Computed values

Crystal, Space group, Functional, Modulus of rigidity [GPa], Young's modulus E [GPa], Poisson ratio (ν), Density [g/cm3], B [GPa], Universal anisotropy index A^U
Mn1 O12 V4, "P1, no. 1", r2SCAN+U, 44.0, 113, 0.29, 4.05, 87.7, 1.7